First-principles data

formula; space group; case; theory; result; experiment
Zn2Al3CrO8; R-3m; -; r²SCAN+U and HSE06; total (electronic + ionic) dielectric constant 8.8; -
Cu3AsS4; I-42m; -; HSE06 with spin–orbit coupling; "intrinsic a-axis thermopower at 600 K -96 uV/K; intrinsic a-axis thermopower at 900 K -34 uV/K; Seebeck coefficient Sc of the undoped material at 600 K 197 uV/K; Seebeck coefficient Sc of the undoped material at 900 K 239 uV/K"; -
aluminum trifluoride; Im-3; at 600 K; r²SCAN; "phonon frequency below which 50% of the heat is carried 193 cm⁻¹; phonon frequency below which 90% of the heat is carried 480 cm⁻¹"; -
AcHS; P63/mmc; -; r²SCAN; "Ac-projected ⟨ωph⟩ 94 cm⁻¹; H-projected ⟨ωph⟩ 928 cm⁻¹; S-projected ⟨ωph⟩ 204 cm⁻¹"; -
gallium sesquisulfide; R-3m; -; HSE06; "electronic dielectric constant 7.54; index of refraction (n) 2.75; optical birefringence 0.395; below-gap reflectance 0.217; electronic polarisability 15.4 Å³ per formula unit"; "Ga2S3 (β, monoclinic, Cc): size of the birefringence = 0.0239 (single crystal); Ga2S3 (γ, F-43m): electronic permittivity = 5.8 (298 K, infrared reflectivity)"
MnGe(BO3)2; R-3; at 300 K; r²SCAN+U; "lattice contribution to the thermal conductivity 13 W/m·K; isotope-pure lattice thermal conductivity (LTC) 13 W/m·K; polycrystalline lattice thermal conductivity (100 nm grain size) 8.2 W/m·K; lattice heat diffusivity 4.7 mm²/s; constant-volume heat capacity 2.75 MJ/(m³ K); heat-capacity-weighted phonon–phonon linewidth in per cent of frequency 1.0"; -
CuV2O6; P-1; -; PBEsol+U; "electronic dielectric constant 5.21; lattice contribution to the permittivity ε_latt 7.03; index of refraction (n) 2.28; optical birefringence 0.221; below-gap reflectance 0.153; electronic polarisability 15.8 Å³ per formula unit"; -
Hg4Se3S; Pmn21; -; r²SCAN+rVV10; "first-neighbor distance r(Hg–S) 2.55 Å; first-neighbor distance r(Hg–Se) 2.65 Å"; -
Ca2HfZrN4; P2/m; -; r²SCAN; "linear strain along a (%) per 1% increase in volume 0.32; axial strain εb (%) at a volume strain of 1% 0.32; percent c-axis strain at 1% volumetric strain 0.36"; -
SrCaMgSi2O7; P21; -; r²SCAN; "elastic tensor component C11 149 GPa; elastic tensor component C12 51.5 GPa; elastic tensor component C13 58.2 GPa; elastic tensor component C22 156 GPa; elastic tensor component C23 77.8 GPa; elastic tensor component C33 166 GPa"; -
Ba2YBiO6; Pn-3; -; r²SCAN; "E above hull 5 meV per atom; cohesive energy per atom 5.42 eV per atom; volumetric mass density 6.98 g/cc; formation energy with SOC -2.622 eV per atom"; -
CrGeSbO6; P42nm; -; r²SCAN+U and HSE06; "strongest IR peak position 511 cm⁻¹; infrared intensity IIR of the strongest IR-active phonon 2423 km/mol; total infrared absorption intensity 7408 km/mol; wavenumber of the highest-lying longitudinal polar phonon 808 cm⁻¹"; -